DFT results

With rev-vdW-DF2 on r2SCAN+rVV10 geometries, we obtain for the reaction Ti-O + NH3 → Ti-NH2 + H-O of one molecule with one Ti-O bond in amorphous TiO2 network (one site chosen for a low-lying TS, d(Ti–O) = 1.78 Å, ∠Ti–O–Ti = 131°, 5 O on the attacked Ti, 2 Ti on the leaving O) (remark: not checked against measurements; a learned potential made the glass; the search is unsure in glasses with a metal) an energy of the pre-reaction complex relative to the gas-phase molecule and the bare glass of -0.42 eV.
Calculations on interstitial oxygen in low-density amorphous InGaZnO4 (5.24 g/cm³) (at a site where it rests at charge 0 as a peroxide ion, with O bonded to Zn at 1.96 Å, Zn at 2.10 Å, In at 2.23 Å, and O bonded to Zn at 2.01 Å, In at 2.32 Å) with HSE06 (relaxed in HSE06) (remark: a learned potential made the glass; not checked against measurements, and a related check on crystals missed; the RPA puts such levels lower in energy; one site in one model) yield a (0/-2) defect level below the bottom of the conduction band of 1.00 eV.
With optB88-vdW//r2SCAN+rVV10, we obtain for the reaction Ru(tmm)(CO)3 → Ru(tmm)(CO)2* + CO (Ru(tmm)(CO)3 = tricarbonyl(trimethylenemethane)ruthenium) at a full inhibitor layer of butanoic acid (bound by nPrCOOH + OH* → C4H7O2* + H2O; 0.7 per nm²) on methyl-terminated amorphous SiO2 with residual OH (2.8 Si-CH3 and 1.4 OH per nm²), a model of SiOCH (slab cell with a surface area of 1.45 nm²) (remark: not checked against measurements; an unconfirmed saddle; one patch of a glass that a learned potential made; the slab may have a lower form) a ΔETS (vs. separated reactants) of 0.94 eV, a barrier height measured from the adsorbed state of 1.67 eV and a ΔE‡ shift of the TS level by the inhibitor (inhibited − uninhibited, best site on each) of -0.01 eV.
With PW6B95-D3(BJ)//ωB97X-D3(BJ), we obtain for the gas-phase association complex of MoCl5 and Si(OOH)(OSiH3)3 preceding formation of Mo(OOSi(OSiH3)3)Cl4 with loss of HCl (doublet; second reactant: a molecular model of a hydroperoxide; surface modeled: silica) (remark: not checked against measurements) an enthalpy at 298 K with respect to the infinitely separated reactants of -78.1 kJ/mol.
Calculations on IrMgLa4 (space group F-43m) (at the r2SCAN equilibrium geometry) with DFT-r2SCAN yield a resistivity–mean free path product, constant-λ approximation of 44.6 ×10⁻¹⁶ Ω m².
With DD-r2SCAN, we obtain for W on Hf's site next to a vacancy of Zr in HfZrO4 (space group Pc) (an ordered alloy, in its lowest form at each charge) (remark: not checked against measurements) a relaxation volume in charge state -3 with the Fermi level at the valence band maximum of 5.4 Å³ and a defect relaxation volume in charge state -3 at EF = E_CBM of -1.1 Å³.
With DFT-PBEsol, we obtain for the 8-formula-unit anatase TiO2 supercell with 1 Hf substituted for Ti ((001)-oriented film under -2% biaxial strain, space group P-42m) (remark: not checked against measurements; its symmetry isn't settled) a lowest zone-center optical phonon frequency of the 24-atom cell without LO-TO splitting of 14 1/cm and a highest long-wavelength optical phonon frequency (24-atom cell, no longitudinal-transverse splitting) of 874 1/cm.
With DFT-r2SCAN, we obtain for a complex of the oxygen self-interstitial and a zirconium dopant on a hafnium site (O_i–Zr_Hf) in monoclinic HfO2 (charge 0, on the O site with 3 Hf at 2.04 to 2.14 Å, atom: O with 1 O at 1.49 Å, 1 Zr at 2.19 Å and 2 Hf at 2.27 to 2.43 Å, part of the defect) a ground-state Bader charge of O of -0.71 e.
With ωB97M(2)//PBE0-D3(BJ), we obtain for the gas-phase reaction BiH2(NHMe) → BiH2 + NHMe (remark: not checked against measurements) an enthalpy of bond dissociation at 298 K of 194.1 kJ/mol.
As measured, Re2Lu (P63/mmc) has a = 5.335, c = 8.717 Å (MgZn2 type (C14)). Calculations on C14 Laves phase Re2Lu with DFT-r2SCAN yield a unit-cell edge length a of 5.339 Å and a c of 8.703 Å.
With ωB97M(2)//PBE0-D3(BJ), we obtain for the gas-phase reaction InH2(iPr) → InH2 + iPr (remark: not checked against measurements) an enthalpy of bond dissociation at 298 K of 233.3 kJ/mol.
Calculations on polar o-HfO2 with 6.25% of the cations replaced by Sr and 3.12% of the O sites left vacant as compensation ((001) layer biaxially strained by 0%, one Hf30Sr2O62 quasirandom cell, no configurational averaging) with DFT-PBEsol (remark: not checked against measurements) yield a cell parameter a of 5.254 Å, a lattice constant b of 5.023 Å and a lattice parameter c of 5.093 Å.
Calculations on TaInS2 (space group P-6m2) (at the r2SCAN equilibrium geometry) with HSE06 + Boltzmann transport with a constant mean free path (remark: the same calculation in r2SCAN missed its lab check; a component's sign depends on the scattering that is assumed; so anisotropic that a polycrystal's value can lie far from the mean) yield an ordinary Hall coefficient R0 at 295 K in a weak field parallel to a (negative for electron-like carriers) of 5.53 ×10⁻¹⁰ m³/C, an ordinary part of the weak-field Hall coefficient at 295 K for H//c (RH < 0 if electron-like) of 2.76 ×10⁻¹⁰ m³/C and an ordinary Hall coefficient R0 in the weak-field limit at 295 K, averaged over directions (negative for electron-like carriers) of 4.61 ×10⁻¹⁰ m³/C.
Calculations on SnO2 (P42/mnm) with H on 3.12% of the O sites (1.7×10²¹ cm⁻³) (periodic array of neutral dopants, at the undoped r2SCAN lattice, no spin-orbit coupling) with DFT-r2SCAN (remark: not checked against measurements) yield an EF − EC (undoped host with the same number of electrons in jellium) of 1.587 eV.
With detailed balance with unit sticking on r2SCAN+rVV10//rev-vdW-DF2, we obtain for NH3 adsorbed on Ru(10-11) (remark: the same calculation in rev-vdW-DF2 missed its lab check on binding energies) a log10 of the rate constant for desorption in s⁻¹ at 200 °C of 2.0, a log10 of the rate constant for desorption in s⁻¹ at 300 °C of 4.2 and a log10 of the rate constant for desorption in s⁻¹ at 400 °C of 5.7.
Calculations on CH3Cl(ads) → CH3(ads) + Cl(ads) on Al3Sc(111) with mixed Al/Sc termination with RPBE//rev-vdW-DF2 yield an activation energy from the adsorbed reactant of 0.60 eV and a saddle-point energy with respect to the gaseous reactant of 0.50 eV.
With r2SCAN+rVV10, we obtain for polar o-Hf0.5Zr0.5O2 with 6.25% of the cations replaced by Gd and 1.56% of the O sites left vacant as compensation (film orientation (001), biaxial strain -2%, alloy model: one Hf15Zr15Gd2O63 SQS, domain state: single, tensor axes: 1 = long axis, 3 = P direction from the fluorite reference) (remark: not checked against measurements) an elastic constant C11 of 432 GPa, an elastic constant C22 of 383 GPa, an elastic constant C33 of 404 GPa, an elastic constant C23 of 142 GPa, an elastic constant C13 of 140 GPa and an elastic constant C12 of 193 GPa.
Calculations on a C atom (in C2H3O2; bonded to 3 H and C) of reacted acetic acid (split into C2H3O2 (on Y) and H (on O)) on bare bixbyite Y2O3(111) (coverage 0.52 per nm²) with r2SCAN ΔSCF on r2SCAN+rVV10 geometries (remark: its lab check passed, but had no case like this; other products may be lower) yield a BE(C 1s) relative to E_vac of the surface prior to adsorption (single-line experimental calibration) of 290.53 eV.
With PBE0-D3(BJ)//ωB97X-D3(BJ), we obtain for gaseous WCp(CO) (name: carbonyl(cyclopentadienyl)tungsten) (remark: not checked against measurements; a ground state's spin is unsure; not a one-electron transition, so may not be a spectrum's first strong band; the ion may have a lower form) an anion vertical detachment energy of 1.04 eV.
With HSE06 (relaxed in HSE06), we obtain for F on O's site in amorphous In-Ga-Zn oxide (In:Ga:Zn = 1:2:1) (at an O site originally bonded to Zn at 1.99 Å, In at 2.16 Å, Ga at 2.18 Å, In at 2.23 Å) (remark: a learned potential made the glass; not checked against measurements; one site in one model; includes a lasting rearrangement of the glass) a (+1/-1) defect level below the bottom of the conduction band of -0.44 eV.
Calculations on Ti in place of one Ir atom in the top plane of the Ir(100) surface with r2SCAN+rVV10 on rescaled rev-vdW-DF2 geometries (remark: the same calculation in rev-vdW-DF2 missed its lab check on pure metals; the real surface reconstructs, unlike this one) yield a ΔE_sub (Ti from Ti(s), Ir to Ir(s)) of -2.44 eV and a segregation energy relative to the equivalent site 3.8 Å below the surface (negative if this site is favored) of 0.14 eV.
With RPBE//rev-vdW-DF2, we obtain for the surface reaction Al(CH3)2ClF(ads) + IrF5(ads) → Ir(CH3)F5(ads) + Al(CH3)ClF(ads) on Al/Ir-terminated IrAl(110) (remark: only an estimate, as no saddle converged) an activation energy relative to the separately adsorbed reactants of 1.92 eV.
With r2SCAN+rVV10, we obtain for a free-standing (101) film of 5 cation layers cut from tetragonal (P42/nmc) ZrO2 (indexed on a 3.6 × 3.6 × 5.2 Å cell, at -1.5% biaxial strain, bare) (remark: not checked against measurements) a layer-resolved ECoN averaged over both slab faces, cation layer 1 from the surface of 6.3, a layer-resolved ECoN averaged over both slab faces, cation layer 2 from the surface of 7.1 and a layer-resolved ECoN averaged over both slab faces, cation layer 3 from the surface of 7.0.
Calculations on SnO2 (P42/mnm) with Br on 3.12% of the O sites (1.7×10²¹ cm⁻³) (periodic array of neutral dopants, at the undoped r2SCAN lattice, site symmetry m, no spin-orbit coupling) with DFT-r2SCAN (remark: not checked against measurements; another form is close in energy, and other methods may prefer it) yield a height of the Fermi level above the conduction band bottom for rigid-band doping of the pure crystal to the same free-electron density of 1.580 eV and a Fermi-level density of states N(EF) for the same number of electrons in rigid host bands of 2.3e+21 per eV per cm³.